First-principles data

We ran r2SCAN on ZrRhAl$_2$ (Cmcm, No. 63) and found that its phonon-limited resistivity at 300 K is 37.8 μΩ cm.